DFT results

[MEAM (force field)] FeCo4Ni7 in P-1, no. 2: shear modulus (Hill average) = 85.60 GPa, Young's modulus (Hill average) = 224.0 GPa, Poisson's ratio (Hill average) = 0.308, longitudinal speed of sound in a polycrystal = 5.942 km/s, transverse speed of sound in a polycrystal = 3.127 km/s, elastic Debye temperature = 466.6 K
[OFR2] NbGe(001) in P2_13, no. 198, t_film = 7.6 Å: calculated band gap = 0.00 eV